rhodium aluminide (Pm3̄m, No. 221), free-standing (100) slab, 1.94 nm thick,, 13-layer slab, Al-terminated on both sides
functional: RPBE on rescaled r2SCAN geometries
remark: not checked against measurements
excess energy over the bulk crystal (0 K, surplus atoms referred to Al metal): 0.131 eV/atom
excess energy per nominal surface area (0 K, surplus atoms referred to Al metal): 1.50 J/m²

gas-phase reaction Zr(NiPr2)(OMe)3 → ZrH(OMe)3 + iPrN=CMe2
functional: PBE0-D3(BJ)
magnitude of the transition state's imaginary frequency: 126 cm-1
C-H distance in the transition state (breaking bond): 2.028 Å
Zr-N distance in the transition state (breaking bond): 2.439 Å
Zr-H distance in the transition state (forming bond): 1.937 Å